Computed values

CeCoGe3 (space group I4mm), +1% axial strain in the [100] direction by r2SCAN → energy relative to the unstrained structure 0.888 meV atom⁻¹, uniaxial stress (+ tensile, − compressive) 1.556 GPa
Sc4Se3STe2 (space group C2), -1% equibiaxial strain in (010) by PET-MAD-S 1.6+D3(BJ) (machine-learned potential) → energy relative to the unstrained structure 2.080 meV atom⁻¹, half-trace of the in-plane stress tensor (compression negative) -1.296 GPa
MgAg2SiSe4 (space group I-42m), -3% axial strain in the [001] direction by r2SCAN+SOC → energy relative to the unstrained structure 2.214 meV atom⁻¹, uniaxial stress (+ tensile, − compressive) -0.904 GPa
SrLaPSe (space group R3m), ε_biax = +1.6% in the (0001) plane, all other strains zero by vdW-DF2 → energy relative to the unstrained structure 5.835 meV atom⁻¹, half-trace of the in-plane stress tensor (compression negative) 1.803 GPa
ZnN6 (space group P2_1/c), -1% equibiaxial strain in (001) by rVV10 → energy relative to the unstrained structure 0.399 meV atom⁻¹, half-trace of the in-plane stress tensor (compression negative) -0.472 GPa
SrPb3S4 (space group R-3m), -1% axial strain in the [1-100] direction by PBEsol → energy relative to the unstrained structure 0.516 meV atom⁻¹, uniaxial stress (+ tensile, − compressive) -0.631 GPa
TiSe2 (titanium diselenide) (space group Pbcn), -2.4% equibiaxial strain in (001) by PBEsol → energy relative to the unstrained structure 10.37 meV atom⁻¹, half-trace of the in-plane stress tensor (compression negative) -3.400 GPa
Al3P2As (space group P3m1), uniaxial ε_[1-100] = +1.5%, ε_⊥ = 0 by r2SCAN → energy relative to the unstrained structure 2.364 meV atom⁻¹, uniaxial stress (+ tensile, − compressive) 2.366 GPa
MgSe (magnesium selenide) (space group P4_2/mnm), +0.8% equibiaxial strain in (100) by CHGNet 0.3.0 (machine-learned potential) → energy relative to the unstrained structure -2.893 meV atom⁻¹, half-trace of the in-plane stress tensor (compression negative) 0.294 GPa
HgTe (space group F-43m), +1% uniaxial strain along [111] by rev-vdW-DF2 → energy relative to the unstrained structure 0.477 meV atom⁻¹, uniaxial stress (+ tensile, − compressive) 0.423 GPa
Cd4HgSeTe4 (space group I-4), uniaxial ε_[110] = +2.4%, ε_⊥ = 0 by r2SCAN → energy relative to the unstrained structure 3.630 meV atom⁻¹, uniaxial stress (+ tensile, − compressive) 1.410 GPa
YBS3 (space group C2/m), +0.75% equibiaxial strain in (001) by vdW-DF2 → energy relative to the unstrained structure 0.873 meV atom⁻¹, half-trace of the in-plane stress tensor (compression negative) 0.939 GPa
GeSi2 (space group P-3m1), -1.5% equibiaxial strain in (0001) by WC → energy relative to the unstrained structure 6.244 meV atom⁻¹, half-trace of the in-plane stress tensor (compression negative) -3.223 GPa
In2GeTe (space group I-42d), -0.8% equibiaxial strain in (001) by r2SCAN → energy relative to the unstrained structure 0.798 meV atom⁻¹, half-trace of the in-plane stress tensor (compression negative) -0.494 GPa
SnSi3 (space group P-4m2), +1.5% axial strain in the [100] direction by LDA → energy relative to the unstrained structure 1.940 meV atom⁻¹, uniaxial stress (+ tensile, − compressive) 1.798 GPa
InAl4As2Sb3 (space group Cm), uniaxial ε_[010] = +2%, ε_⊥ = 0 by PET-OMAD-S+D3(BJ) (machine-learned potential) → energy relative to the unstrained structure 3.250 meV atom⁻¹, uniaxial stress (+ tensile, − compressive) 1.940 GPa
Al3BN2P2 (space group P-4m2), +0.8% equibiaxial strain in (001) by PET-OMat-S+D3(BJ) (machine-learned potential) → energy relative to the unstrained structure 0.996 meV atom⁻¹, half-trace of the in-plane stress tensor (compression negative) 1.544 GPa
PdNi2Al (space group P4/mmm), uniaxial ε_[001] = -1.5%, ε_⊥ = 0 by EAM (force field) → energy relative to the unstrained structure 1.170 meV atom⁻¹, uniaxial stress (+ tensile, − compressive) -1.845 GPa
Pb2Sb2O4BrCl (space group Amm2), uniaxial ε_[001] = +1.6%, ε_⊥ = 0 by r2SCAN → energy relative to the unstrained structure 0.791 meV atom⁻¹, uniaxial stress (+ tensile, − compressive) 0.796 GPa
Ta2O5 (tantalum(V) oxide) (space group Cmmm), +2.4% equibiaxial strain in (010) by r2SCAN+D3(BJ)-ATM → energy relative to the unstrained structure 25.47 meV atom⁻¹, half-trace of the in-plane stress tensor (compression negative) 11.89 GPa
V3B4 (space group Immm), +2% uniaxial strain along [100], other dimensions held by PET-OMat-S (machine-learned potential) → energy relative to the unstrained structure 6.404 meV atom⁻¹, uniaxial stress (+ tensile, − compressive) 11.84 GPa
MgGeP2 (magnesium germanium phosphide) (space group P-4m2), -1.5% axial strain in the [100] direction by PET-OMat-S (machine-learned potential) → energy relative to the unstrained structure 1.760 meV atom⁻¹, uniaxial stress (+ tensile, − compressive) -1.596 GPa
InAl3N3As (space group R3m), +0.75% equibiaxial strain in (0001) by MACE-MPA-0 (machine-learned potential) → energy relative to the unstrained structure 1.092 meV atom⁻¹, half-trace of the in-plane stress tensor (compression negative) 1.615 GPa
InAl2NP2 (space group I-4m2), -3% uniaxial strain along [001] by WC → energy relative to the unstrained structure 3.008 meV atom⁻¹, uniaxial stress (+ tensile, − compressive) -1.722 GPa